Computed values

Formula; Case; Theory; Remark; Result
Cl_O in a-Al2O3 between molybdenum electrodes with (110) surfaces; 1.8 Å from the electrode's outer plane at interface 1, at a site bonded to 1 Al + 3 Mo, 8.9×10¹³ per cm²; LAK; "one site in one model; includes another atom's leaving its site; includes a wider rearrangement of the stack; only its sign was checked against measurements"; shift of the electron barrier (positive if the effective work function rises) -0.64 eV
gas-phase abstraction Ru(cymene)(tmm) + H → Ru(cyclo[C(CH(CH2)(CH3))CHCHC(CH3)CHCH])(tmm) + H2; cymene: p-cymene, tmm: trimethylenemethane; ωB97X-D3(BJ); -; "Hirshfeld charge on the Ru in the first product 0.34 e; H-H distance (new bond in the second product) 0.76 Å; H-H Mayer bond order (new bond in the second product) 1.00"
low-density a-InGaZnO4 (ρ = 4.75 g/cm³); "O atom (bonded to 3 Ga; 2.10 Å from the defect) at an O vacancy (charge +2; the missing O was bonded to 2 In and 1 Ga; nearest metals Ga at 2.0 Å, In at 2.4 Å, Zn at 2.8 Å, Ga at 2.8 Å and In at 2.8 Å)"; r²SCAN; "not checked against measurements; a learned potential made the glass; includes a lasting rearrangement of the glass; without the cell's charged background, about 0.2 eV higher per unit of positive charge; with the core hole its sign may differ"; "initial-state O 1s binding-energy shift (relative to its element's mean in the defect-free film) 1.05 eV; initial-state O 1s binding-energy shift (relative to the same atom without the defect) 0.30 eV"
amorphous In-Ga-Zn-O (In:Ga:Zn = 5:1:6); "O atom (bonded to 2 In and 2 Zn; 2.70 Å from the defect) at an O vacancy holding one H (charge +1; as H on metal; the missing O was bonded to 2 In and 2 Zn; nearest metals Zn at 1.9 Å, In at 2.0 Å, In at 2.2 Å, Zn at 2.4 Å and Zn at 3.0 Å)"; LAK on r²SCAN geometries; "such values missed their lab check; a learned potential made the glass; the sign means little, as η is near 1"; quadrupole coupling C_Q of ¹⁷O 1.69 MHz
gallium zinc oxide (amorphous, 1 Ga per 1 Zn); "O atom (neighbours Ga at 1.87 Å (which has 3 O), Ga at 1.90 Å (5 O), Zn at 1.99 Å (5 O), Zn at 2.44 Å (4 O); 2.66 Å from the defect) at an O vacancy (charge +1; the missing O was bonded to 1 Ga and 2 Zn; nearest metals Ga at 1.5 Å, Zn at 2.1 Å, Zn at 2.2 Å, Ga at 2.9 Å and Ga at 3.2 Å)"; r²SCAN; "not checked against measurements; a learned potential made the glass; this form is never the stable one in HSE06"; "isotropic ¹⁷O hyperfine coupling -79.0 MHz; principal ¹⁷O hyperfine value (smallest in size) -61.0 MHz; principal ¹⁷O hyperfine value (middle in size) -62.0 MHz; principal ¹⁷O hyperfine value (largest in size) -115 MHz"
GaN; substitutional Sb on the N site (SbN), charge +2, spin 1, about C1 symmetry; r²SCAN on HSE06 geometries; the ground state is unsure; "net spin on all the Ga atoms 0.28 electrons; net spin on all the N atoms 0.95 electrons; net spin on all the Sb atoms 0.77 electrons"
gas-phase dissociative electron attachment e⁻ + Si(NH2)(OMe) → Si(OMe)⁻ + NH2; -; CCSD(T)//ωB97X-D3(BJ); not checked against measurements; thermochemical threshold energy at 0 K 3.98 eV
benzene adsorbed on W(110), with half a layer of O in threefold hollows (2×1); coverage 0.88 per nm², intact; r²SCAN+rVV10; -; shortest nonbonded distance from adsorbate C to surface W 3.38 Å